r²SCAN+rVV10 predicts that a Si DB (back bonds: 2 Ge, 1 O) near the HfO₂/SiO₂/Si₀.₇₅Ge₀.₂₅(001) interface (Si₀.₇₅Ge₀.₂₅ pseudomorphic to Si) (0.4 Å into the Si0.75Ge0.25 from interface 4, the lower (001) face of Si0.75Ge0.25 against SiO2, total charge 0, reaction: among the atoms of Si• + H2S, a step that breaks Hf-S and forms Si-S and Hf-H) (remark: one path at one site in one model; not checked against measurements) has an IS energy referenced to the separated reactants, neutral dangling bond and gas-phase H₂S of -0.96 eV and a final-state energy, E_FS, with the bare neutral dangling bond and H₂S in the gas phase as the energy zero of -0.51 eV.